First-principles data

r²SCAN+D3(BJ) gives trigonal Al<sub>2</sub>NP in P3m1 (uniaxial [1-100] strain of -1.2%) a calculated E<sub>gap</sub> of 0.00 eV.

vdW-DF2 gives rhombohedral ZrTaC<sub>2</sub> in R-3m a calculated E<sub>gap</sub> of 0.00 eV.

HSE06@PBE predicts that MoSeTe in Pm (+1.5% uniaxial strain along [001], other dimensions held) has a calculated E<sub>gap</sub> of 1.22 eV.

DFT-PBEsol predicts that Pb2NbZrO6 in P4/mmm (+2% biaxial strain in the (001) plane) has a calculated E<sub>gap</sub> of 0.00 eV.